Computed values

Q: What does r²SCAN+rVV10 give for Ta-Te-O glass (cation ratio Ta:Te = 93:7) (remark: a learned potential made the glass)?
A: The density is 7.352 g/cm³, the Young's modulus is 83.2 GPa, the mean coordination of the cations is 5.50, the mean bond length is 1.953 Å and the formation energy is -2.90 eV/atom.

Task: estimate the r²SCAN+rVV10 result for La27.3Si8.5Hf6.8O28.7N28.7 glass (remark: a learned potential made the glass).
Answer: density 6.343 g/cm³, Young's modulus 94.2 GPa, mean coordination of the cations 5.61, mean bond length 2.348 Å and formation energy -2.53 eV/atom

Q: What does r²SCAN+rVV10 give for amorphous Hf55Al45 oxynitride with 23% N (remark: a learned potential made the glass)?
A: The density is 7.278 g/cm³, the Young's modulus is 162 GPa, the mean coordination of the cations is 5.33, the mean bond length is 2.011 Å and the formation energy is -3.01 eV/atom.

Q: What does r²SCAN+rVV10 give for Se-Ge-In glass (46 at.% Ge and 6 at.% In, balance Se) (remark: a learned potential made the glass)?
A: The density is 4.925 g/cm³, the Young's modulus is 34.4 GPa, the mean coordination is 3.13, the mean bond length is 2.518 Å and the formation energy is -0.160 eV/atom.

Task: estimate the r²SCAN result for Zr-Cu-Ti-Ta glass (25 at.% Cu, 16 at.% Ti and 7 at.% Ta, balance Zr) (remark: a learned potential made the glass).
Answer: density 7.291 g/cm³, mean coordination 12.3, mean bond length 2.997 Å and formation energy 0.0499 eV/atom

Q: What does r²SCAN+rVV10 give for Si37.8La4.7O7.5N50.1 glass (remark: a learned potential made the glass)?
A: The density is 3.530 g/cm³, the Young's modulus is 202 GPa, the mean coordination of the cations is 4.38, the mean bond length is 1.906 Å and the formation energy is -1.39 eV/atom.

Q: What does r²SCAN+rVV10 give for Te-As-Ge-Se glass (27 at.% As, 22 at.% Ge and 15 at.% Se, balance Te) (remark: a learned potential made the glass)?
A: The density is 5.031 g/cm³, the Young's modulus is 22.2 GPa, the mean coordination is 2.72, the mean bond length is 2.553 Å and the formation energy is 0.0227 eV/atom.

Q: What does r²SCAN+rVV10 give for amorphous Sn54Mg26Ga20 oxide (remark: a learned potential made the glass)?
A: The density is 5.683 g/cm³, the Young's modulus is 121 GPa, the mean coordination of the cations is 5.40, the mean bond length is 2.029 Å and the formation energy is -2.04 eV/atom.

Q: What does r²SCAN+rVV10 give for amorphous Ge32S36Se32 (remark: a learned potential made the glass)?
A: The density is 3.432 g/cm³, the Young's modulus is 16.2 GPa, the mean coordination is 2.63 and the formation energy is -0.242 eV/atom.

Task: estimate the r²SCAN+rVV10 result for Si26.9Ba14.5O39.3N19.3 glass (remark: a learned potential made the glass).
Answer: density 3.887 g/cm³, Young's modulus 69.6 GPa, mean coordination of the cations 5.23, mean bond length 2.266 Å and formation energy -2.47 eV/atom

Task: estimate the r²SCAN result for Fe-Co-Al-Zr glass (26 at.% Co, 20 at.% Al and 12 at.% Zr, balance Fe) (remark: a learned potential made the glass).
Answer: density 6.797 g/cm³, mean coordination 12.4, mean bond length 2.672 Å and formation energy -0.0965 eV/atom

Q: What does r²SCAN+rVV10 give for aluminum hafnium tantalum oxide glass (Al0.38Hf0.35Ta0.27O1.945) (remark: a learned potential made the glass)?
A: The density is 7.028 g/cm³, the Young's modulus is 130 GPa, the mean coordination of the cations is 5.57, the mean bond length is 1.977 Å and the formation energy is -3.33 eV/atom.

Task: estimate the r²SCAN+rVV10 result for Se-Te-As-Ge glass (31 at.% Te, 20 at.% As and 9 at.% Ge, balance Se) (remark: a learned potential made the glass).
Answer: density 4.820 g/cm³, Young's modulus 16.3 GPa, mean coordination 2.41, mean bond length 2.523 Å and formation energy -0.0147 eV/atom

Q: What does r²SCAN+rVV10 give for silicon barium oxide glass (Si0.6Ba0.4O1.6) (remark: a learned potential made the glass)?
A: The density is 3.919 g/cm³, the Young's modulus is 55.6 GPa, the mean coordination of the cations is 5.39, the mean bond length is 2.277 Å and the formation energy is -3.16 eV/atom.

Q: What does r²SCAN+rVV10 give for amorphous Ag21Sb9Te70 (remark: a learned potential made the glass)?
A: The density is 6.539 g/cm³, the Young's modulus is 29.2 GPa, the mean coordination is 3.65, the mean bond length is 2.883 Å and the formation energy is 0.0367 eV/atom.

Q: What does r²SCAN+rVV10 give for amorphous Si58Y28B14 oxynitride with 48% N (remark: a learned potential made the glass)?
A: The density is 3.511 g/cm³, the Young's modulus is 128 GPa, the mean coordination of the cations is 4.48, the mean bond length is 1.938 Å and the formation energy is -2.23 eV/atom.

Task: estimate the r²SCAN+rVV10 result for aluminum titanium tellurium oxide glass (Al0.35Ti0.07Te0.58O1.825) (remark: a learned potential made the glass).
Answer: density 4.736 g/cm³, Young's modulus 58.8 GPa, mean coordination of the cations 4.16, mean bond length 1.880 Å and formation energy -1.91 eV/atom

Q: What does r²SCAN give for amorphous Ti63W23B14 (remark: a learned potential made the glass)?
A: The density is 8.021 g/cm³, the mean coordination is 12.1, the mean bond length is 2.790 Å and the formation energy is -0.00951 eV/atom.

Task: estimate the a learned potential result for Se-As-S glass (22 at.% As and 12.5 at.% S, balance Se).
Answer: density 3.934 g/cm³, number density 32.80 atoms/nm³ and mean coordination 2.22

Task: estimate the r²SCAN+rVV10 result for indium tin aluminum gallium oxide glass (In0.38Sn0.24Al0.21Ga0.17O1.62) (remark: a learned potential made the glass).
Answer: density 5.932 g/cm³, Young's modulus 124 GPa, mean coordination of the cations 5.35, mean bond length 2.036 Å and formation energy -2.10 eV/atom

Task: estimate the r²SCAN+rVV10 result for tin gallium zinc oxide glass (Sn0.57Ga0.27Zn0.16O1.705) (remark: a learned potential made the glass).
Answer: density 6.192 g/cm³, Young's modulus 129 GPa, mean coordination of the cations 5.34, mean bond length 2.021 Å and formation energy -1.79 eV/atom

Task: estimate the r²SCAN+rVV10 result for amorphous Hf44Ta36Ti20 oxide (remark: a learned potential made the glass).
Answer: density 7.722 g/cm³, Young's modulus 123 GPa, mean coordination of the cations 5.97, mean bond length 2.028 Å and formation energy -3.36 eV/atom

Task: estimate the r²SCAN+rVV10 result for tin silicon indium magnesium oxide glass (Sn0.54Si0.3In0.08Mg0.08O1.88) (remark: a learned potential made the glass).
Answer: density 5.055 g/cm³, Young's modulus 94.3 GPa, mean coordination of the cations 5.14, mean bond length 1.962 Å and formation energy -2.16 eV/atom

Task: estimate the r²SCAN+rVV10 result for Si25.6La7.6Zr5O40.2N21.6 glass (remark: a learned potential made the glass).
Answer: density 3.984 g/cm³, Young's modulus 105 GPa, mean coordination of the cations 4.84, mean bond length 2.014 Å and formation energy -2.51 eV/atom

Q: What does r²SCAN give for W-B-Mo glass (33 at.% B and 22 at.% Mo, balance W) (remark: a learned potential made the glass)?
A: The density is 13.93 g/cm³, the mean coordination is 11.6, the mean bond length is 2.632 Å and the formation energy is 0.0319 eV/atom.

Q: What does r²SCAN+rVV10 give for aluminum silicon hafnium oxide glass (Al0.64Si0.24Hf0.12O1.68) (remark: a learned potential made the glass)?
A: The density is 3.900 g/cm³, the Young's modulus is 133 GPa, the mean coordination of the cations is 4.65, the mean bond length is 1.819 Å and the formation energy is -3.19 eV/atom.

Q: What does r²SCAN+rVV10 give for Se-Sb glass (41 at.% Sb, balance Se) (remark: a learned potential made the glass)?
A: The density is 5.229 g/cm³, the Young's modulus is 19.9 GPa, the mean coordination is 2.51, the mean bond length is 2.648 Å and the formation energy is -0.189 eV/atom.

Task: estimate the r²SCAN+rVV10 result for amorphous Al88Sr12 oxynitride with 41% N (remark: a learned potential made the glass).
Answer: density 3.301 g/cm³, Young's modulus 157 GPa, mean coordination of the cations 4.50, mean bond length 1.990 Å and formation energy -2.41 eV/atom

Q: What does r²SCAN+rVV10 give for Se-As glass (22 at.% As, balance Se) (remark: a learned potential made the glass)?
A: The density is 4.290 g/cm³, the Young's modulus is 12.5 GPa, the mean coordination is 2.22, the mean bond length is 2.399 Å and the formation energy is 0.0222 eV/atom.

Q: What does r²SCAN+rVV10 give for Se-Te-As glass (15 at.% Te and 7 at.% As, balance Se) (remark: a learned potential made the glass)?
A: The density is 4.559 g/cm³, the Young's modulus is 13.9 GPa and the mean coordination is 2.12.

Task: estimate the r²SCAN+rVV10 result for amorphous Sb17Te62Se21 (remark: a learned potential made the glass).
Answer: density 5.582 g/cm³, Young's modulus 19.1 GPa, mean coordination 2.40, mean bond length 2.775 Å and formation energy 0.0184 eV/atom

Q: What does r²SCAN+rVV10 give for Si29.8B9.9O32N28.3 glass (remark: a learned potential made the glass)?
A: The density is 2.470 g/cm³, the Young's modulus is 125 GPa, the mean coordination of the cations is 3.74, the mean bond length is 1.636 Å and the formation energy is -1.89 eV/atom.